DFT results

H2O adsorbed on amorphous Al2O3 with 7.2 OH per nm², coverage 0.90 per nm², intact by RPBE-D3//r²SCAN+rVV10 (remark: not checked against measurements; one small patch, and a learned potential made the glass; the surface is metastable, as it has a lower form) → adsorption energy (negative if bound) -0.72 eV
SiH₄/α-cristobalite SiO₂(101) with 4.9 Si–CH₃ nm⁻², molecular adsorbate, areal density 0.61 nm⁻² by r²SCAN+rVV10 (remark: not checked against measurements) → adsorption energy (negative if bound) -0.16 eV
β-phase Si₃N₄(0001) with 6.0 NH₂ and 6.0 NH per square nanometre and Si₂Cl₆ adsorbed on it, molecular adsorbate, areal density 0.67 nm⁻² by RPBE-D3//r²SCAN+rVV10 (remark: not checked against measurements) → adsorption energy (negative if bound) -0.67 eV
N2 adsorbed on Mo(110) precovered with 16.9 Si per nm², 1.12 nm² cell by optB88-vdW//rev-vdW-DF2 (remark: the same calculation in rev-vdW-DF2 missed its lab check on clean surfaces) → adsorption energy E_ads (negative = bound) -0.16 eV
HNMe2 adsorbed on TiN(111), with a full layer of O in the places of the next N, and H on one O in three, molecular adsorbate, areal density 1.08 nm⁻² by vdW-DF2 (remark: not checked against measurements; an idealized termination; at best metastable, as a reacted form is lower in r2SCAN+rVV10) → adsorption energy (negative if bound) -0.82 eV
Ni(acac)2 adsorbed on Al/Ni-terminated NiAl(110) precovered with 21.9 Ni per nm², 1.64 nm² cell, acac: acetylacetonate by optB88-vdW//rev-vdW-DF2 (remark: the same calculation in rev-vdW-DF2 missed its lab check on clean surfaces; the program warned about an electronic state) → adsorption energy E_ads (negative = bound) -3.28 eV
IrF6 adsorbed on Ir(111) precovered with 5.8 NH per nm², 1.03 nm² cell by RPBE//rev-vdW-DF2 (remark: the same calculation in rev-vdW-DF2 missed its lab check on clean surfaces; the layer rearranges into a higher form than its reference, and a lower one may exist) → adsorption energy E_ads (negative = bound) -1.88 eV, change in adsorption energy relative to the clean surface (positive = weaker binding) -0.66 eV
Pt(MeCp)Me3 adsorbed on hydroxylated bixbyite Y2O3(111), with 3.1 bridging OH per nm², molecular adsorbate, areal density 0.52 nm⁻² by HSE06-D3//r²SCAN+rVV10 (remark: not checked against measurements) → adsorption energy (negative if bound) -1.20 eV
NF₃ on the 2×1 Si(100) surface, each dimer half OH- and half H-terminated, with the OH ends all on one side of the row, molecular adsorbate, areal density 0.85 nm⁻² by r²SCAN+rVV10 (remark: not checked against measurements; at best metastable, as a reacted form is lower in r2SCAN+rVV10) → adsorption energy (negative if bound) -0.23 eV
InEt3 adsorbed on hydroxylated wurtzite ZnO(10-10), with 3.0 terminal OH, 3.0 bridging OH and 3.0 H2O per nm², molecular adsorbate, areal density 0.75 nm⁻² by ωB97M-V//r²SCAN+rVV10 (remark: not checked against measurements) → adsorption energy (negative if bound) -1.28 eV
bare ZrN(100) with adsorbed AlMe2Cl, molecular adsorbate, areal density 0.73 nm⁻² by rev-vdW-DF2 (remark: the same calculation in r2SCAN+rVV10 missed its lab check; counts from the monomer, though the vapour can be largely dimers) → adsorption energy (negative if bound) -2.52 eV
WO₂F(ads) on W(110) by r²SCAN+rVV10//rev-vdW-DF2 (remark: the same calculation in rev-vdW-DF2 missed its lab check) → adsorption energy E_ads (negative = bound) -5.67 eV, formation energy referenced to solid W and gas-phase HF, H₂O and H₂ -3.65 eV
HfCp2Cl2 adsorbed on Ru(0001), with a full layer of H in fcc hollows, molecular adsorbate, areal density 0.99 nm⁻² by rev-vdW-DF2 (remark: not checked against measurements) → adsorption energy (negative if bound) -0.63 eV
MoCl₅ adsorbed on hydroxylated monoclinic HfO₂(1̄11), with 2.3 terminal OH, 2.3 bridging OH and 2.3 H₂O per nm², molecular adsorbate, areal density 0.76 nm⁻² by RPBE-D3//r²SCAN+rVV10 (remark: not checked against measurements; partly dissociated, with a bond stretched by over 18%; a bond of the surface opens) → adsorption energy (negative if bound) -2.66 eV
SiMe3(NMe2) adsorbed on bare hexagonal La2O3(0001), molecular adsorbate, areal density 0.83 nm⁻² by ωB97M-V//r²SCAN+rVV10 (remark: not checked against measurements) → adsorption energy (negative if bound) -1.01 eV
atomic Cl adsorbed on Al/Ir-terminated IrAl(110) by optB88-vdW//rev-vdW-DF2 (remark: the same calculation in rev-vdW-DF2 missed its lab check) → adsorption energy E_ads (negative = bound) -3.26 eV, formation energy referenced to gas-phase HCl and H₂ -1.05 eV
SiMe3Cl adsorbed on chlorinated rutile TiO2(110), with 2.6 terminal Cl and 2.6 bridging Cl per nm², molecular adsorbate, areal density 0.87 nm⁻² by r²SCAN+rVV10 (remark: not checked against measurements; depends on the slab's thickness) → adsorption energy (negative if bound) -0.80 eV
N2H4 adsorbed on bare Cu(111), coverage 1.14 per nm², intact by vdW-DF2 (remark: the same calculation in r2SCAN+rVV10 missed its lab check) → adsorption energy (negative if bound) -0.48 eV
HfCl₄ adsorbed on Cl-terminated Ge(111), with one Cl on each top Ge atom, molecular adsorbate, areal density 0.80 nm⁻² by r²SCAN+rVV10 (remark: not checked against measurements) → adsorption energy (negative if bound) -0.33 eV
N2 adsorbed on amorphous InGaZnO4 with 6.9 OH per nm², coverage 0.86 per nm², intact by HSE06-D3//r²SCAN+rVV10 (remark: not checked against measurements; one small patch, and a learned potential made the glass; the surface is metastable, as it has a lower form) → adsorption energy (negative if bound) -0.24 eV
adsorbed NH₃ on bare Ni(111), molecular adsorbate, areal density 1.20 nm⁻² by vdW-DF2 (remark: the same calculation in r2SCAN+rVV10 missed its lab check) → adsorption energy (negative if bound) -0.73 eV
H₂S on H-terminated 4H-SiC(0001̄), all top-layer C dangling bonds capped by H, molecular adsorbate, areal density 1.02 nm⁻² by RPBE-D3//r²SCAN+rVV10 (remark: not checked against measurements) → adsorption energy (negative if bound) -0.20 eV